We ran r2SCAN+rVV10 on Na2RuI6 (R-3) and found that its frequency of the lowest Γ-point optical mode (negative values denote imaginary frequencies) is 31.83 cm⁻¹. When In2Ga2AlSb5 (R3m) is calculated with r²SCAN (remark: without LO-TO splitting), the highest Γ-point phonon frequency is 316 cm⁻¹. We ran PET-OMat-S (machine-learned potential) on TaRh2 (No. 63) and found that its heat of formation is -0.4 eV atom⁻¹. We ran MGGAC on TiNbVBi (I4/mmm) (-0.5% biaxial strain in the (100) plane) and found that its calculated bandgap energy is 0.0 eV. When Cd2HgZn3S6 (No. 156) is calculated with HSE06, the calculated Eg^dir is 1.903 eV and the directionally averaged hole effective mass (harmonic mean) is 0.524 m0. We ran HSE06 on ScIn4N5 (No. 87) and found that its calculated bandgap energy is 1.7 eV. We ran rMS-RPBEl on W2TaSi6 (No. 69) (remark: doubtful: it includes the strain energy of another functional's geometry) and found that its heat of formation is -0.3 eV atom⁻¹. When GaAl2P2As (P3m1) (+1.5% biaxial strain in the (0001) plane) is calculated with PBEsol, the average volume per atom is 22 A^3/atom. We ran HSE06 on 2H-YCuO2 (P63/mmc) (+1.2% shear strain between [11-20] and [1-100]) and found that its calculated bandgap energy is 4.0 eV. As measured, unstrained YCuO2 (phase not stated) has an optical gap of 3.5 eV. We ran BEEF-vdW on W5Pt (No. 65) and found that its heat of formation is 0.1 eV atom⁻¹. When RuCu2 (Immm) is calculated with MS1, the heat of formation is 0.3 eV atom⁻¹. We ran PET-OMAD-S+D3(BJ) (machine-learned potential) on tristrontium aluminate (No. 139) (+0.8% biaxial strain in the (001) plane) and found that its strain energy Es is 1.604 meV/atom and its ⟨σ∥⟩ (tension positive) is 2.531 GPa.